Calculated properties

Task: estimate the r²SCAN result for ZnCuAs (#216).
Answer: formation energy -0.07 eV per atom

Task: estimate the HSE06 result for RbKCs$_{2}$Te$_{6}$ (#8).
Answer: formation energy -0.83 eV per atom

Q: What does PET-OMat-S (machine-learned potential) give for ZnY$_{3}$Mg$_{3}$Si$_{2}$ (#189)?
A: The formation energy is -0.54 eV per atom.

Task: estimate the SevenNet-l3i5 (machine-learned potential) result for SnCdS$_{2}$ (#186).
Answer: formation energy -0.44 eV per atom

Q: What does WC give for ZrHfS$_{3}$Se (#12) (remark: doubtful: it includes the strain energy of another functional's geometry)?
A: The formation energy is -1.54 eV per atom.

Task: estimate the vdW-DF-C09 result for Mn2GeBr6 (C2/m).
Answer: formation energy -0.99 eV per atom

Q: What does HSE06 give for Ta4NbMo5 (P4/mmm) (remark: doubtful: it includes the strain energy of another functional's geometry)?
A: The formation energy is -0.19 eV per atom.

Q: What does PET-MAD-S 1.6 (machine-learned potential) give for Nb$_{2}$CSb (#166)?
A: The formation energy is -0.49 eV per atom.

Q: What does r²SCAN give for CoAg3Cu4 (R3m)?
A: The formation energy is 0.18 eV per atom.

Q: What does r2SCAN+rVV10 give for ScZr3In3 (P63/m)?
A: The formation energy is -0.34 eV per atom.

Task: estimate the PBEsol result for HfSc$_{4}$N$_{4}$ (#166).
Answer: formation energy -1.86 eV per atom

Task: estimate the r²SCAN result for AlNi$_{2}$Pt$_{6}$ (#12).
Answer: formation energy -0.37 eV per atom

Task: estimate the revTPSS result for Cr$_{2}$SrRb$_{2}$O$_{8}$ (#166) (remark: doubtful: it includes the strain energy of another functional's geometry).
Answer: formation energy -2.06 eV per atom

Q: What does AM05 give for Sc$_{3}$Ca$_{2}$Se$_{6}$ (#12) (remark: doubtful: it includes the strain energy of another functional's geometry)?
A: The formation energy is -1.81 eV per atom.

Q: What does RPA@r2SCAN give for W$_{3}$P$_{2}$N (#190)?
A: The formation energy is -0.04 eV per atom.

Task: estimate the LAK result for ZnMgGeO$_{4}$ (#8) (remark: doubtful: it includes the strain energy of another functional's geometry).
Answer: formation energy -2.04 eV per atom